Computed values

Q: What does HSE06 ΔSCF on r²SCAN geometries give for a Ga atom (with a share of the trapped electrons; neighbours O at 1.85, 1.89 and 1.91 Å; nearest metal Ga at 2.44 Å; 1.5 Å from the defect) at an O vacancy (charge 0; the missing O was bonded to 2 Ga and 1 Zn; nearest metals Ga at 1.2 Å, Ga at 1.5 Å, Zn at 2.7 Å, Ga at 3.5 Å and Zn at 3.6 Å) in amorphous Ga-Zn oxide (Ga:Zn = 2:1) (remark: not checked against measurements; a learned potential made the glass; includes a lasting rearrangement of the glass)?
A: The XPS chemical shift ΔEb of the Ga 2p level relative to its mean in the defect-free film is -0.32 eV.

Task: estimate the r²SCAN ΔSCF result for the nearest metal to an H on metal at an O vacancy holding one H (charge -1; with two electrons trapped on metals) in amorphous In-Ga-Zn oxide (In:Ga:Zn = 3:1:2) (remark: not checked against measurements; a learned potential made the glass; without the cell's charged background, about 0.2 eV higher per unit of positive charge; most sites may ionize in a larger cell; most sites are probably less stable than at charge +1).
Answer: ΔEB(Ga 2p) relative to the Ga average in the defect-free film (mean of 4 sites where the atom is Ga) 0.00 eV, Ga 2p XPS binding-energy shift from the element's average in the defect-free film (lowest of 4 sites occupied by Ga) -0.30 eV, Ga 2p binding energy minus its mean over Ga atoms in the defect-free film, highest of 4 sites where the atom in question is Ga 0.53 eV, ΔEB(Zn 2p) relative to the Zn average in the defect-free film (mean of 9 sites where the atom is Zn) 0.15 eV, Zn 2p XPS binding-energy shift from the element's average in the defect-free film (lowest of 9 sites occupied by Zn) -0.44 eV and Zn 2p binding energy minus its mean over Zn atoms in the defect-free film, highest of 9 sites where the atom in question is Zn 0.49 eV

Task: estimate the PBEsol ΔSCF on r²SCAN geometries result for Ga on Al's site next to interstitial N in wurtzite AlN (P63mc) (charge +3, atom: Ga with 3 N at 1.86 to 1.87 Å, part of the defect) (remark: such values missed their lab check, which had only other elements).
Answer: ΔEB(Ga 2p) relative to Ga_Al (q = 0) 2.22 eV

Task: estimate the r²SCAN ΔSCF result for a Ga atom (neighbours O at 1.83, 1.84 and 1.91 Å; H at 1.57 Å; nearest metal Ga at 2.98 Å; 1.57 Å from the defect) at an O vacancy with one H 3.5 Å away (charge -1; as H on metal; the missing O was bonded to 2 In and 1 Ga; the metals nearest to the vacant site are In at 1.7 Å, In at 1.8 Å, In at 2.1 Å, In at 3.0 Å and In at 3.6 Å) in amorphous In-Ga-Zn oxide (In:Ga:Zn = 4:1:1) (remark: not checked against measurements; a learned potential made the glass; it may ionize in a larger cell; metals trap two of the electrons, and in HSE06 such forms are almost never as stable as charge +1; without the cell's charged background, about 0.2 eV higher per unit of positive charge).
Answer: XPS chemical shift ΔEb of the Ga 2p level relative to its mean in the defect-free film -0.25 eV

Task: estimate the HSE06 ΔSCF on r²SCAN geometries result for a Ga atom (with a share of the trapped electrons; neighbours O at 1.85, 1.96 and 2.06 Å; nearest metal Ga at 2.49 Å; 1.22 Å from the defect) at an O vacancy (charge 0; the missing O was bonded to 2 Ga and 2 Zn; nearest metals Ga at 1.2 Å, Ga at 1.6 Å, Zn at 2.4 Å, Zn at 2.4 Å and Zn at 3.4 Å) in amorphous gallium zinc oxide with an atomic Ga:Zn ratio of 1:1 (remark: not checked against measurements; a learned potential made the glass).
Answer: XPS chemical shift ΔEb of the Ga 2p level relative to its mean in the defect-free film -0.05 eV

Task: estimate the HSE06 ΔSCF result for a Ga atom (bonded to 3 N at 2.17 to 2.27 Å; 0.0 Å from the defect's centre; 0.2 Å into the Al0.25Ga0.75N from the interface at the metal face (0001) of Al0.25Ga0.75N) at a Ga dangling bond (backed by three N) (charge -1; 0.2 Å into the Al0.25Ga0.75N from the interface at the metal face (0001) of Al0.25Ga0.75N) in a stack of SiO₂/Al₀.₂₅Ga₀.₇₅N (polar faces) (remark: atoms' shifts narrowly missed their lab check; one small model of the interface).
Answer: change in the same atom's Ga 2p binding energy on introducing the defect -1.50 eV

Q: What does HSE06 ΔSCF on r²SCAN geometries give for a Ga atom (with a share of the trapped electrons; neighbours O at 1.86, 1.91 and 1.92 Å; nearest metal Ga at 2.49 Å; 1.53 Å from the defect) at an O vacancy (charge 0; the missing O was bonded to 3 Ga; nearest metals Ga at 1.5 Å, Ga at 1.5 Å, Ga at 2.4 Å, Ga at 2.9 Å and Ga at 3.3 Å) in amorphous Ga-Zn oxide (Ga:Zn = 5:1) (remark: not checked against measurements; a learned potential made the glass)?
A: The XPS chemical shift ΔEb of the Ga 2p level relative to its mean in the defect-free film is -1.01 eV.

Q: What does r²SCAN ΔSCF give for a Ga atom (neighbours O at 1.79, 1.83 and 1.90 Å; H at 1.68 Å; nearest metal Ga at 2.89 Å; 1.68 Å from the defect) at an O vacancy holding one H (charge +1; as H on metal; the missing O was bonded to 2 In and 2 Ga; nearest metals Ga at 1.8 Å, Ga at 2.1 Å, In at 2.5 Å, In at 2.6 Å and In at 3.6 Å) in non-crystalline In–Ga–Zn oxide with [In]:[Ga]:[Zn] = 3:2:1 (remark: not checked against measurements; a learned potential made the glass; without the cell's charged background, about 0.2 eV higher per unit of positive charge)?
A: The XPS chemical shift ΔEb of the Ga 2p level relative to its mean in the defect-free film is 0.43 eV.

Q: What does r²SCAN ΔSCF give for a Ga atom (with a share of the trapped electrons; neighbours O at 1.90, 1.90 and 1.94 Å; nearest metal Ga at 2.65 Å; 1.55 Å from the defect) at an O vacancy (charge 0; the missing O was bonded to 3 Ga; nearest metals Ga at 1.5 Å, Ga at 1.6 Å, Ga at 2.1 Å, Ga at 3.3 Å and Ga at 3.4 Å) in amorphous In-Ga oxide (In:Ga = 1:5) (remark: not checked against measurements; a learned potential made the glass)?
A: The XPS chemical shift ΔEb of the Ga 2p level relative to its mean in the defect-free film is -0.18 eV.

Task: estimate the HSE06 ΔSCF on r²SCAN geometries result for a Ga atom (neighbours O at 1.95, 1.95, 1.97 and 2.11 Å; H at 1.58 Å; nearest metal Zn at 2.87 Å; 1.58 Å from the defect) at an O vacancy holding two H (charge 0; as two H on metals; the missing O was bonded to 1 In, 1 Ga and 1 Zn; nearest metals Zn at 1.8 Å, Ga at 2.1 Å, In at 2.6 Å, Ga at 3.1 Å and Ga at 3.2 Å) in non-crystalline In–Ga–Zn oxide with [In]:[Ga]:[Zn] = 1:2:1 (remark: not checked against measurements; a learned potential made the glass).
Answer: XPS chemical shift ΔEb of the Ga 2p level relative to its mean in the defect-free film 0.04 eV

Task: estimate the LAK ΔSCF on r²SCAN geometries result for a Ga atom (with a share of the trapped electrons; neighbours O at 1.85, 1.97, 2.06 and 2.27 Å; nearest metal Zn at 2.74 Å; 1.43 Å from the defect) at an O vacancy (charge 0; the missing O was bonded to 2 In and 1 Ga; nearest metals Ga at 1.4 Å, In at 2.0 Å, In at 2.0 Å, Ga at 3.1 Å and Zn at 3.1 Å) in amorphous InGaZnO4 of low density (4.75 g/cm³) (remark: not checked against measurements; a learned potential made the glass).
Answer: XPS chemical shift ΔEb of the Ga 2p level relative to its mean in the defect-free film -0.71 eV

Q: What does r²SCAN ΔSCF give for a Ga atom (neighbours O at 1.81, 1.83, 1.86 and 1.88 Å; nearest metal Zn at 3.01 Å) in non-crystalline In–Ga–Zn oxide with [In]:[Ga]:[Zn] = 3:1:1 (pristine structure from quench run 8) (remark: not checked against measurements; a learned potential made the glass)?
A: The XPS chemical shift ΔEb of the Ga 2p level relative to its mean in the defect-free film is -0.36 eV.

Q: What does HSE06 ΔSCF on r²SCAN geometries give for a Ga atom (with a share of the trapped electrons; neighbours O at 1.94, 2.04 and 2.04 Å; H at 1.73 Å; nearest metal In at 2.66 Å; 1.53 Å from the defect) at an O vacancy holding one H (charge -1; as H on metal; the missing O was bonded to 1 In, 1 Ga and 1 Zn; nearest metals Ga at 1.5 Å, In at 1.9 Å, Zn at 2.4 Å, Ga at 3.4 Å and Ga at 3.6 Å) in non-crystalline In–Ga–Zn oxide with [In]:[Ga]:[Zn] = 2:1:1 (remark: not checked against measurements; a learned potential made the glass; it may ionize in a larger cell; metals trap two of the electrons, and in HSE06 such forms are almost never as stable as charge +1; without the cell's charged background, about 0.2 eV higher per unit of positive charge)?
A: The XPS chemical shift ΔEb of the Ga 2p level relative to its mean in the defect-free film is -0.46 eV.

Task: estimate the HSE06 ΔSCF on r²SCAN geometries result for a Ga atom (neighbours O at 1.79, 1.83, 1.89 and 1.93 Å; nearest metal Zn at 3.16 Å; 2.5 Å from the defect) at interstitial H (charge +1; as a hydroxyl; nearest metals Ga at 2.5 Å, Zn at 2.6 Å, In at 3.0 Å, Zn at 3.0 Å and Zn at 3.1 Å) in amorphous In-Ga-Zn oxide (In:Ga:Zn = 1:3:6) (remark: not checked against measurements; a learned potential made the glass; without the cell's charged background, about 0.2 eV higher per unit of positive charge).
Answer: XPS chemical shift ΔEb of the Ga 2p level relative to its mean in the defect-free film 0.47 eV

Q: What does r²SCAN ΔSCF on HSE06 geometries give for a Ga atom (bonded to 3 N at 1.86 to 1.88 Å; 2.0 Å from the defect's centre; 4.1 Å into the GaN from the interface at the Ga face (0001) of GaN) at interstitial H (charge +1; 2.2 Å into the GaN from the interface at the Ga face (0001) of GaN) in a stack of Al2O3 on GaN(0001) (remark: atoms' shifts narrowly missed their lab check; one small model of the interface; the glass has partly ordered)?
A: The change in the same atom's Ga 2p binding energy on introducing the defect is 1.16 eV.

Task: estimate the r²SCAN ΔSCF result for a Ga atom (neighbours O at 1.85, 1.86 and 1.91 Å; H at 1.55 Å; nearest metal Zn at 2.96 Å; 1.55 Å from the defect) at an O vacancy holding two H (charge 0; as one H on metal and a hydroxyl; the missing O was bonded to 2 In and 1 Ga; nearest metals Ga at 1.9 Å, In at 2.3 Å, In at 2.5 Å, Zn at 3.2 Å and Zn at 3.8 Å) in amorphous In-Ga-Zn oxide (In:Ga:Zn = 5:1:6) (remark: not checked against measurements; a learned potential made the glass; it may ionize in a larger cell).
Answer: XPS chemical shift ΔEb of the Ga 2p level relative to its mean in the defect-free film 0.17 eV